According to rev-vdW-DF2, intermetallic Co3Ni2Ag [#164] (using the Co3Ni2Cu cell parameters) has an electronic DOS in a window of about ±0.2 eV centered on the Fermi energy of 1.072 states/eV per atom, a spin polarisation of the electronic states near the Fermi level of -70.00 % and a largest atomic spin magnetic moment of 1.607 Bohr magnetons. According to GGA-PBE, hafnium zirconium aluminum carbide (Hf3Zr3Al6C10) [#156] (5 GPa) has an a-axis length of 3.321 angstrom, a lattice parameter c of 27.34 angstrom, a crystal density of 6.937 g cm⁻³, a ⟨d_NN⟩ of 2.129 angstrom, a shortest Al–neighbor distance in the first coordination shell of 1.917 angstrom and a maximum first-shell bond length around aluminum of 2.046 angstrom.